According to rev-vdW-DF2, SiH$_{4}$ on Mo(110) with 10.7 preadsorbed O atoms per nm² (A = 1.12 nm²) (remark: an adsorbed state may be short-lived; it may split as it lands; the layer has a lower arrangement that the search missed) has a smallest bond length between Si of the adsorbate and Mo of the surface of 2.99 Å, a smallest bond length between H of the adsorbate and Mo of the surface of 1.89 Å and a longest silicon-hydrogen bond length in the adsorbate of 1.59 Å.
At the rev-vdW-DF2 level, SiH2Cl2 adsorbed on Si-terminated Mo3Si(110) (remark: some starts fell apart, so it may be short-lived) shows a smallest bond length between Si of the adsorbate and Mo of the surface of 2.59 Å, a nearest-neighbor distance from adsorbate Si to surface Si of 2.73 Å, a smallest bond length between H of the adsorbate and Mo of the surface of 1.82 Å, an internal Cl-Si bond length of the adsorbate of 2.11 Å and an internal Si-H bond length of the adsorbate of 1.70 Å.
At the rev-vdW-DF2 level, SiBr2Cl adsorbed on Mo/Si-terminated tetragonal MoSi2(110) shows a smallest bond length between Si of the adsorbate and Mo of the surface of 2.48 Å, a nearest-neighbor distance from adsorbate Si to surface Si of 2.76 Å, a smallest bond length between Br of the adsorbate and Mo of the surface of 2.74 Å, an internal Cl-Si bond length of the adsorbate of 2.08 Å and a longest silicon-bromine bond length in the adsorbate of 2.59 Å.
According to rev-vdW-DF2, SiF on the Si-terminated (110) surface of Mo$_{5}$Si$_{3}$ has a smallest bond length between Si of the adsorbate and Mo of the surface of 2.40 Å, a nearest-neighbor distance from adsorbate Si to surface Si of 2.71 Å and an internal F-Si bond length of the adsorbate of 1.61 Å.